Crystal; Space group; Theory; Bulk modulus B_0 [GPa]
Cd2HgZn3S6; P3m1; MACE-MPA-0+D3(BJ) (machine-learned potential); 64
CoCu5; P4/mmm; EAM (force field); 133